{"compound": "V_O + N near the interface of a-SiO2 on a-InGaZnO4", "system": "0.3 Å into the amorphous SiO2 from interface 1", "method": "HSE06", "remark": "one site in one model; this method missed its lab check", "Fermi contact coupling of 14N at the atom carrying the most spin, charge state +3 [MHz]": 36.2}
{"compound": "CH3CHOH on the (111) surface of nickel", "method": "RPBE//rev-vdW-DF2", "remark": "the same calculation in rev-vdW-DF2 missed its lab check", "formation energy w.r.t. CH4(g) + H2O(g) + H2(g) [eV]": 2.77}
{"compound": "silicon (100) surface in the 2×1 reconstruction with one fluorine atom at each end of every dimer", "system": "etch step (*Ge)(*Si)SiF2 + HF(g) → (*Ge)SiF3 + *SiH (HF breaking the Si-Si back bond; once the site has reacted with 1 F2; Ge in place of one of the site's Si neighbours), 1.18 nm² cell", "method": "r2SCAN+rVV10", "zero-point vibrational energy (ZPVE) correction to the barrier height from the adsorbed state [eV]": -0.12, "vibrational zero-point correction to the saddle-point energy relative to the infinitely separated reactants [eV]": -0.05, "zero-point vibrational energy (ZPVE) correction to the pre-reaction adsorption energy [eV]": 0.07, "zero-point energy correction to the reaction energy relative to the separated reactants [eV]": 0.04}
{"compound": "a-GaZnO (Ga:Zn = 5:1)", "system": "O atom (bonded to 2 Ga and 1 Zn; 3.57 Å from the defect) at an O vacancy holding two H (charge 0; as two H on metals; the missing O was bonded to 2 Ga and 2 Zn; nearest metals Zn at 1.8 Å, Ga at 2.0 Å, Ga at 2.1 Å, Zn at 2.3 Å and Ga at 3.3 Å)", "method": "LAK on r2SCAN geometries", "remark": "such values missed their lab check; a learned potential made the glass", "¹⁷O quadrupolar coupling constant C_Q [MHz]": 4.82}
{"compound": "the reactant complex of the gas-phase reaction HfCpCl3 + SiCl(OSiH3)3 → HfCl4 + Si(OSiH3)3(cyclo[CHCHCHCHCH])", "system": "singlet; second reactant: a molecular model of a chloride; surface modeled: silica", "method": "PW6B95-D3(BJ)//ωB97X-D3(BJ)", "remark": "not checked against measurements", "enthalpy relative to the separated reactants at 298 K [kJ/mol]": -35.8}
{"compound": "CH3/hydroxylated m-ZrO2(-111), bridging OH density 4.5 nm⁻²", "system": "coverage 0.75 per nm², intact", "method": "RPBE-D3//r2SCAN+rVV10", "remark": "not checked against measurements", "ΔE_ads (negative means binding) [eV]": -0.38}
{"compound": "W(110) surface reaction step N(CH3)2(s) + HCOOH(s) → HN(CH3)2(s) + HCOO(s), with (s) denoting an adsorbed surface species", "method": "rev-vdW-DF2", "transition-state O–H bond length for the bond being broken [Å]": 1.08, "dTS(N-H), forming bond [Å]": 1.63, "transition-state imaginary-mode wavenumber with immobile slab atoms, sign dropped [cm⁻¹]": 319, "total net Bader charge of the adsorbed species in the TS geometry [e]": -1.53, "ZPE correction to the forward barrier [eV]": -0.07}
{"compound": "ZrTi2Ga4", "space_group": "I4/mmm, #139", "system": "r2SCAN structure", "method": "r2SCAN + Boltzmann transport with a constant mean free path", "remark": "this method missed its lab check; so anisotropic that a polycrystal's value can lie far from the mean", "Hall carrier density at 295 K from the absolute value of the average Hall coefficient [×10²² cm⁻³]": 2.48, "295 K Hall mobility per nm of MFP [cm2/V·s]": 1.88}